Task: estimate the DFT-PBEsol result for Al5InAs3P3 (No. 156) ((0001) in-plane biaxial strain of -1%).
Answer: energy relative to the unstrained cell 2.306 meV/atom and mean in-plane stress, positive in tension -1.671 GPa